DFT results

| crystal | space group | functional | rigidity modulus [GPa] | Young's modulus E [GPa] |
|---|---|---|---|---|
| Li2 Sn1 Te4 Zn1 | No. 82 | r2SCAN+rVV10 | 13 | 33 |
| Co1 Cu2 O5 Si1 | No. 12 | r2SCAN+U | 44 | 118 |